Computed values

Q: What does r²SCAN give for Mg2Cu4SiGeS6Se2 (Cm) (at 10 GPa)?
A: The largest Mg–ligand distance in the first coordination shell is 2.487 Å and the relative volume variation is -9.958 %.

Task: estimate the r²SCAN result for Mg2Au2Ga (Immm) (under biaxial strain of +1% in the (010) plane).
Answer: largest Mg–ligand distance in the first coordination shell 3.631 Å and out-of-plane strain ε⊥ for the (010) orientation -0.916 %